Calculated properties

- layered hexagonal (held flat) AlN with Hf on 18.8% of the cation sites and compensating vacancies on 6.25% of the cation sites, stress-free, one quasi-random Al36Hf9N48 cell: r²SCAN+rVV10 unit-cell volume per cation site 21.12 Å³, ratio of lattice constants c/a 1.267
- In-Ga-Zn oxide (amorphous, 2:1:2 metal atomic ratio), O atom (bonded to 1 Ga and 2 Zn; to 1 Ga and 3 Zn without the defect; 2.88 Å from the defect) at an O vacancy (charge +2; the missing O was bonded to 1 In and 2 Ga; nearest metals Ga at 2.6 Å, In at 2.7 Å, Ga at 2.8 Å, Zn at 3.3 Å and Ga at 3.3 Å): HSE06 on r²SCAN geometries (remark: such values missed their lab check; a learned potential made the glass) ¹⁷O C_Q -2.93 MHz
- krypton–palladium neutral-atom pair in isolation, spin-polarized (unrestricted), lowest state found: scalar-relativistic r²SCAN ⟨S^2⟩ at 2.2 Å separation 0.00, ⟨S^2⟩ at 2.4 Å separation 0.00
- wurtzite AlN alloyed with Ca and Sn at 8.33% and 8.33% of the cation sites, respectively, 0 GPa, Al40Ca4Sn4N48 quasirandom supercell, single configuration: r²SCAN+rVV10 unit-cell volume per cation site 22.43 Å³, ratio of lattice constants c/a 1.596, average internal parameter u 0.3830
- In-Ga-Zn oxide (amorphous, 1:4:1 metal atomic ratio), O atom (neighbours Zn at 1.98 Å (which has 4 O), Zn at 1.98 Å (5 O), Ga at 2.13 Å (5 O), In at 2.24 Å (5 O); 3.35 Å from the defect) at an O vacancy (charge +1; the missing O was bonded to 1 In, 1 Ga and 1 Zn; nearest metals Ga at 1.7 Å, In at 2.0 Å, Zn at 2.5 Å, Ga at 3.2 Å and Ga at 3.5 Å): LAK on r²SCAN geometries (remark: not checked against measurements; a learned potential made the glass; this form is never the stable one in HSE06) Fermi contact coupling A_iso of ¹⁷O -46.0 MHz, ¹⁷O hyperfine tensor eigenvalue closest to zero -34.2 MHz, ¹⁷O hyperfine coupling Ayy (intermediate-magnitude principal value) -34.5 MHz, ¹⁷O hyperfine principal value (largest in magnitude) -69.4 MHz
- OH-terminated m-HfO2(-111) (terminal OH: 2.3 nm⁻², bridging OH: 2.3 nm⁻²), F atom (bonded to B) of intact adsorbed BF3, surface coverage 0.76 nm⁻²: HSE06 ΔSCF on r²SCAN+rVV10 geometries (remark: not checked against measurements) EB(F 1s) − EB(F 1s, F bonded to B in BF3 gas) -3.40 eV
- Mo (molybdenum) [Im-3m], C interstitial defect (C_i), in equilibrium with CH4 and H2 at 1 bar each, compound phases excluded: r²SCAN+rVV10 on rescaled r²SCAN geometries (remark: the same calculation in r2SCAN missed its lab check on heats of solution) log₁₀ ceq (dissolved C atoms per host atom, T = 100 °C) -25.2, log₁₀ ceq (dissolved C atoms per host atom, T = 400 °C) -11.5, log₁₀ ceq (dissolved C atoms per host atom, T = 800 °C) -4.8
- adlayer of TiCp on Al-terminated γ-TiAl(110), in-plane cell area 1.83 nm²: rev-vdW-DF2 (remark: not checked against measurements; at best metastable in rev-vdW-DF2; a forced packing, past saturation) adsorbate formation energy averaged over the layer, 4.9 nm⁻², with chemical potentials set by Ti(s), CH4(g) and H2(g) 4.75 eV
- thermal ALD of RuSi using Ru3(CO)12 followed by SiH4 on Ru/Si-terminated CsCl-type RuSi(110), doses: 10 Pa for 2 s then 100 Pa for 10 s, with 5 s purges: a mean-field microkinetic model on optB88-vdW//rev-vdW-DF2 (worse than guessing on published processes) (remark: this model missed its lab check; growth from the precursor alone may be false; the model has no sink for the precursor's carbon, so any that stays limits growth; unlimited, CVD-like growth from an endless supply of gas, off the film's composition, with solid SiC favoured) net Ru growth per cycle at 100 °C 1.1 atoms/nm², net Si growth per cycle at 100 °C 1.7 atoms/nm²
- diamond cubic silicon, Zn interstitial defect (Zn_i), Δμi = 0 for all elements, relative to the elemental phases: rev-vdW-DF2 with HSE06 band edges (remark: a lower state may be missing; not checked against measurements) formation energy ΔEf with the Fermi level at the center of the bandgap 2.39 eV, q minimizing the formation energy E_f(q) at EF = Eg/2 above the VBM 1 e
- SiO2(101) (α-cristobalite, single SiOH: 4.9 nm⁻²), C atom (in C3H8ClOSi; bonded to 2 H, C and Si) of the adsorbed product of the step O-Si(nPr)Cl2* + H2O → O-Si(nPr)Cl(OH)* + HCl (earlier: Si(nPr)Cl3 binds at O-H and loses Cl as HCl), surface coverage 0.61 nm⁻²: HSE06 ΔSCF on r²SCAN+rVV10 geometries (remark: its lab check passed, but had no case like this; the product may have lower forms) C 1s binding energy (referenced to the vacuum level of the adsorbate-free surface, calibrated to one measured line) 290.00 eV
- zinc-blende GaAs [F-43m], interstitial W, charge 0, atom: Ga with 4 As at 2.41 to 2.50 Å and 1 W at 2.56 Å, 2.6 Å from the defect: DFT (r2SCAN) net Bader charge on Ga in the ground state 0.60 e, change in Ga Bader charge relative to the perfect crystal -0.07 e